First-principles data

According to r2SCAN+rVV10 on r2SCAN geometries, Ru_i in amorphous Y₂Si₂O₇ (q = +4, midgap Fermi level, mean over the most stable site in each supercell) (remark: not checked against measurements; a learned potential made the glass) has a formation energy in the Ru-rich limit (bulk Ru reference) of 5.71 eV and a solution energy with a gas-phase Ru atom as reference of -0.96 eV.
At the r²SCAN level, an extra Ag atom in amorphous NbN (relaxed from the largest voids, mean over sites) (remark: not checked against measurements; a learned potential made the glass; the glass settled further at some sites) shows a formation energy in the Ag-rich limit (bulk Ag reference) of 1.55 eV.
At the RPBE on rescaled r2SCAN geometries level, the V_Ta–Cl complex in tantalum(III) nitride (space group P-62m, #189) (most stable of the nonequivalent Ta vacancy sites, Cl with 1 Ta and 6 N neighbors, including vacancy formation, Cl uptake from HCl with H₂ evolution, Ta chemical potential set by pure Ta) (remark: not checked against measurements) shows an energy of solution ΔE_sol (ZPE not included) of 6.83 eV and a solution energy including r2SCAN zero-point energy of 6.84 eV.
According to RPBE on r2SCAN geometries, the Si_N defect in Ta₄N₅ (space group I4/m, #87) (most favorable crystallographically distinct site) (remark: not checked against measurements) has a defect formation energy of dissolved Si, chemical potentials set by bulk Si and N₂ of 4.31 eV.
At the r2SCAN+rVV10 level, one He atom in amorphous InGaZnO4 (at one cell's lowest site, centred 2.27 Å from the nearest atom of the undisturbed glass, closest contact He to Ga 2.31 Å) (remark: not checked against measurements; a learned potential made the glass) shows a binding energy of the dissolved species in the host (free gas as zero, negative if bound) of 0.19 eV and a ZPE correction to E_sol of 0.05 eV.
At the DD-PBE0 on r2SCAN geometries level, Rh_i in amorphous Si₃N₄ (q = +1, midgap Fermi level, mean over the most stable site in each supercell) (remark: not checked against measurements; a learned potential made the glass; the guest binds to a flaw of the glass in some cells) shows a solution energy with a gas-phase Rh atom as reference of -3.01 eV.
At the optB86b-vdW on r2SCAN geometries level, Mg on Al's site in Al3Sc (space group Pm-3m) (remark: not checked against measurements) shows a heat of solution of magnesium (references: bulk Mg and bulk Al) of 0.46 eV.
According to r2SCAN+rVV10, one CO molecule in amorphous SiO₂ structure of typical density obtained via bond-switching moves (deepest energy well in a single cell, centered 2.78 Å from the closest atom of the undisturbed matrix, with a closest contact of 2.89 Å between C and O) (remark: not checked against measurements; the glass is a bond-switching model) has a binding energy of the dissolved species in the host (free gas as zero, negative if bound) of -0.33 eV and a ZPE correction to E_sol of 0.04 eV.
At the PBEsol on r2SCAN geometries level, Mo_i in amorphous GeO₂ (q = +2, midgap Fermi level, mean over the most stable site in each supercell) (remark: not checked against measurements; a learned potential made the glass) shows a formation energy in the Mo-rich limit (bulk Mo reference) of -0.56 eV and a solution energy with a gas-phase Mo atom as reference of -7.68 eV.
According to PBEsol on r2SCAN geometries, Mo_i in amorphous La₂O₃ (q = +3, midgap Fermi level, mean over the most stable site in each supercell) (remark: not checked against measurements; a learned potential made the glass; the glass settled further in some cells; this method may prefer other sites) has a formation energy in the Mo-rich limit (bulk Mo reference) of 1.09 eV and a solution energy with a gas-phase Mo atom as reference of -6.03 eV.
At the PBEsol on r2SCAN geometries level, the Ru_N defect in titanium(III) nitride (space group Fm-3m, #225) (remark: not checked against measurements) shows a defect formation energy of dissolved Ru, chemical potentials set by bulk Ru and N₂ of 8.38 eV.
According to r2SCAN+rVV10 on r2SCAN geometries, Sr interstitial in hydrogenated amorphous silicon nitride (a-SiN:H, 20 at.% H) (total cell charge 0, mean over cells of the lowest-energy site) (remark: not checked against measurements; the glass is a bond-switching model; the guest binds to a flaw of the glass in some cells) has a formation energy in the Sr-rich limit (bulk Sr reference) of -2.78 eV and a solution energy with a gas-phase Sr atom as reference of -4.75 eV.
At the PBEsol on r2SCAN geometries level, the Mg_Ti defect in titanium disilicide (space group Fddd, #70) (Δμi ≤ 0 and vacancy E_f ≥ 0 as the only bounds on the rich limits, no limits from other compounds) (remark: not checked against measurements) shows an E_sol(Mg), Ti-rich, μ_Mg = E_bulk(Mg) of 3.07 eV and an E_sol(Mg), Si-rich, μ_Mg = E_bulk(Mg) of 1.06 eV.
At the optB86b-vdW on r2SCAN geometries level, the Al_Si defect in tungsten silicide (space group I4/mmm, #139) (remark: not checked against measurements; may not be converged with the cell's size) shows a heat of solution of aluminum (references: bulk Al and bulk Si) of -0.08 eV.
At the RPBE on r2SCAN geometries level, Ti_i in amorphous W₄N (starting positions at the largest voids, after relaxation, mean over sites) (remark: not checked against measurements; a learned potential made the glass; the glass settled further at some sites) shows a formation energy in the Ti-rich limit (bulk Ti reference) of -0.15 eV.
At the PBEsol on r2SCAN geometries level, the Co_Re defect in rhenium (space group P6₃/mmc, #194) (remark: not checked against measurements) shows a Co defect formation energy (reference: elemental bulk Co) of 0.04 eV.
At the r2SCAN+rVV10 level, one triplet O2 molecule in organosilicate glass (SiCOH) with one methyl group to each Si (modelled as Si22C22O33H66) (at one cell's lowest site, centred 2.47 Å from the nearest atom of the undisturbed glass, closest contact O to H 2.75 Å) (remark: not checked against measurements; the glass is a bond-switching model; the search can miss sites where the gas takes an electron or reacts) shows a binding energy of the dissolved species in the host (free gas as zero, negative if bound) of -0.23 eV and a ZPE correction to E_sol of 0.02 eV.
According to DD-PBE0 on r2SCAN geometries, Ni_i in amorphous Si₃N₄ (q = +2, midgap Fermi level, mean over the most stable site in each supercell) (remark: not checked against measurements; a learned potential made the glass; the guest binds to a flaw of the glass in some cells) has a solution energy with a gas-phase Ni atom as reference of -1.89 eV.
At the PBE0-D3(BJ) on r2SCAN+rVV10 geometries level, one H2O molecule in BPSG dielectric containing three boron and two phosphorus atoms per 14 silicon atoms (represented by Si₂₈B₆P₄O₇₅) (deepest energy well in a single cell, centered 1.93 Å from the closest atom of the undisturbed matrix, with a closest contact of 1.36 Å between H and O) (remark: not checked against measurements; the glass is a bond-switching model) shows a binding energy of the dissolved species in the host (free gas as zero, negative if bound) of -0.62 eV.
According to HSE06 on r2SCAN geometries, a-SiO₂ (low density) containing one interstitial Cu atom (q = +2, midgap Fermi level, mean over the most stable site in each supercell) (remark: not checked against measurements; the glass is a bond-switching model) has a solution energy with a gas-phase Cu atom as reference of 1.31 eV.
According to PBEsol on rescaled r2SCAN geometries, the V_Ni–B complex in nickel monosilicide (space group Pnma, #62) (B adjacent to 4 Si and 1 Ni, including the cost of creating the vacancy, alpha-rhombohedral boron as B source, elemental reservoir for the removed Ni) (remark: not checked against measurements) has an energy of solution ΔE_sol (ZPE not included) of 3.07 eV.
At the r²SCAN level, Cd_i in amorphous SiO₂ (total cell charge 0, mean over cells of the lowest-energy site) (remark: not checked against measurements; a learned potential made the glass) shows a formation energy in the Cd-rich limit (bulk Cd reference) of 0.97 eV and a solution energy with a gas-phase Cd atom as reference of -0.10 eV.
According to PBE0-D3(BJ) on r2SCAN+rVV10 geometries, one triplet O2 molecule in Al₂SiO₅ (amorphous) (deepest energy well in a single cell, centered 2.39 Å from the closest atom of the undisturbed matrix, with a closest O–O contact of 2.55 Å) (remark: not checked against measurements; a learned potential made the glass; the search can miss sites where the gas takes an electron or reacts) has a binding energy of the dissolved species in the host (free gas as zero, negative if bound) of 0.69 eV.
At the optB86b-vdW on r2SCAN geometries level, the Sn_Al defect in nickel monoaluminide (space group Pm-3m, #221) (Δμi ≤ 0 and vacancy E_f ≥ 0 as the only bounds on the rich limits, no limits from other compounds) (remark: not checked against measurements) shows an E_sol(Sn), Ni-rich, μ_Sn = E_bulk(Sn) of 0.26 eV and an E_sol(Sn), Al-rich, μ_Sn = E_bulk(Sn) of 1.32 eV.